{"compound": "BaAu2InSn", "space_group": "P4/nmm", "system": "(110) slab, 4.9 Å film", "method": "GGA-PBEsol", "surface energy [J m-2]": 0.7}
{"compound": "TlBr2I", "space_group": "P6_3/mmc", "system": "chlorine substituting for iodine, 1 in 8", "method": "HSE", "calculated max. energy gap near EF [eV]": 2.443, "calculated occupied-unoccupied gap [eV]": 2.443}
{"compound": "HfZrCN", "space_group": "I-4m2", "system": "(100) slab, 4.6 Å film", "method": "r²SCAN", "avg. NN distance rNN [Å]": 2.216, "film thickness (nucleus to nucleus) [Å]": 2.370, "minimum interatomic distance [Å]": 2.153}
{"compound": "HfZrSSe3", "space_group": "P-3m1", "system": "neutral zirconium antisite on the hafnium site, 48-atom cell, from the pure elements", "method": "HSE06+D3(BJ)", "remark": "doubtful: it includes the strain energy of another functional's geometry", "ΔEf [eV]": 0.0}
{"compound": "SrRh2Ga2", "space_group": "I4/mmm", "system": "neutral vacancy on the gallium sublattice, 25-atom cell, from the pure elements", "method": "PET-OMat-S (machine-learned potential)", "ΔEf [eV]": 2.7}
{"compound": "PdHgRh2O6", "space_group": "Cmmm", "system": "fluorine substituting for oxygen (2-fold site), 1 in 18", "method": "LDA", "electronic density of states near the Fermi level (within about 0.4 eV) [states/eV per atom]": 0.587}
{"compound": "Hf2Zn2Ga", "space_group": "Cmmm", "system": "(110) slab, 12.0 Å film", "method": "r2SCAN+SOC", "electronic density of states near the Fermi level (within about 0.2 eV) [states/eV per atom]": 0.756}
{"compound": "Sb12P2Se14Te7", "space_group": "P1", "system": "close pair", "method": "LDA", "calculated occupied-unoccupied gap [eV]": 0.173}
{"compound": "BaMnFeP2", "space_group": "I-4m2", "method": "GGA-PBEsol", "magnetic moment per atom [μB/atom]": 0.2}
{"compound": "VMoC", "space_group": "P3m1", "system": "(11-20) slab, 7.4 Å film", "method": "HSE", "electronic density of states near the Fermi level (within about 0.2 eV) [states/eV per atom]": 0.519}
{"compound": "Ti2InN", "space_group": "P63/mmc", "system": "Gd substituting for In, 1 in 8", "method": "r²SCAN", "energy of substitution [eV]": 1.0}
{"compound": "MgHfNiZn", "space_group": "F-43m", "system": "(110) slab, 6.7 Å film", "method": "HISS+SOC", "electronic density of states near the Fermi level (within about 0.2 eV) [states/eV per atom]": 0.485}
{"compound": "Au4Ga3Sn3", "space_group": "P3m1", "system": "neutral gold antisite on the tin site (site 1 of 3), 40-atom cell", "method": "v2-sregTM", "electronic density of states near the Fermi level (within about 0.4 eV) [states/eV per atom]": 0.367}
{"compound": "Ba2MgPd4Sb3", "space_group": "P-4m2", "system": "neutral boron interstitial, 30-atom cell, from the pure elements", "method": "MACE-MPA-0 (machine-learned potential)", "ΔEf [eV]": 2.3}
{"compound": "Cu3VS4", "space_group": "I-42m", "system": "molybdenum substituting for vanadium, 1 in 4", "method": "SevenNet-l3i5+D3(BJ) (machine-learned potential)", "energy of substitution [eV]": 0.8}
{"compound": "Ag3In4Sn", "space_group": "P3m1", "system": "antimony substituting for tin, 1 in 4", "method": "r2SCAN+SOC", "remark": "doubtful: the cells may differ in a second way, such as a distortion that only some of them made, so their differences needn't come from the stated change", "electronic density of states near the Fermi level (within about 0.4 eV) [states/eV per atom]": 0.363}
{"compound": "W2Rh9Zn", "space_group": "P4/mmm", "method": "r²SCAN", "heat of formation [eV atom⁻¹]": -0.3}
{"compound": "CsCl-type cobalt monosilicide", "system": "niobium substituting for cobalt, 12.5% Nb", "method": "r2SCAN-L", "remark": "doubtful", "total spin moment per cell [μB]": 4.097, "maximum atom-resolved spin moment [μB]": 0.761}
{"compound": "PtTe", "space_group": "R-3m", "system": "chlorine substituting for tellurium, 1 in 14", "method": "r2SCAN+D3(BJ)", "energy of substitution [eV]": 0.3}
{"compound": "Zn2Sn2NAs3", "space_group": "C2", "system": "mercury substituting for zinc, 1 in 8", "method": "HSEsol", "calculated max. energy gap near EF [eV]": 0.282, "calculated occupied-unoccupied gap [eV]": 0.282}
{"compound": "Nb6Mo6Pb2SiGe", "space_group": "R3", "method": "MACE-MPA-0 (machine-learned potential)", "B0 [GPa]": 197}
{"compound": "CaYIr2Ga", "space_group": "Imm2", "method": "GGA-PBEsol", "calculated E_gap [eV]": 0.0}
{"compound": "Ga2TaSbO8", "space_group": "Cmmm", "system": "germanium substituting for gallium, 1 in 8", "method": "r²SCAN", "remark": "doubtful: the moment doesn't fit the electron count, so bands are partly filled on this k-mesh", "total spin moment per cell [μB]": 0.554, "maximum atom-resolved spin moment [μB]": 0.077}
{"compound": "cubic perovskite strontium ferrate(IV)", "system": "chromium substituting for iron, 1 in 7", "method": "HSE", "energy of substitution [eV]": -1.4}
{"compound": "ordered CdSe0.4Te0.6", "space_group": "Imm2", "system": "(100) slab, 4.5 Å film", "method": "r²SCAN", "electron affinity (EA) [eV]": 3.4}
{"compound": "BaCa2LaNi", "space_group": "P4/mmm", "system": "neutral La-on-Ba antisite, 30-atom cell", "method": "GGA-PBEsol", "electronic density of states near the Fermi level (within about 0.4 eV) [states/eV per atom]": 1.032}
{"compound": "KRhF6", "space_group": "R-3m", "system": "(11-20) slab, 11.3 Å film", "method": "r²SCAN", "remark": "doubtful: the smearing may have much effect on the result", "electron affinity (EA) [eV]": 8.1}
{"compound": "Pd6ZnIn5", "space_group": "C2/m", "method": "r²SCAN", "a-axis length [Å]": 7.895, "cell length b [Å]": 13.76, "lattice parameter c [Å]": 4.567}
{"compound": "RhNi2Al3", "space_group": "P4/mmm", "system": "silver substituting for nickel, 1 in 8", "method": "r2SCAN+rVV10", "electronic density of states near the Fermi level (within about 0.4 eV) [states/eV per atom]": 0.371}
{"compound": "Ti2Ag", "space_group": "I4/mmm", "system": "Na substituting for Ag, 1 in 9", "method": "HSE", "electronic density of states near the Fermi level (within about 0.4 eV) [states/eV per atom]": 0.501}
{"compound": "ZrAuGe2", "space_group": "P4/mmm", "system": "neutral vacancy on the zirconium sublattice, 32-atom cell, from the pure elements", "method": "MACE-MPA-0 (machine-learned potential)", "ΔEf [eV]": 2.2}
{"compound": "Zr3SiN", "space_group": "Cmcm", "method": "r²SCAN", "atomic volume [Å^3/atom]": 17}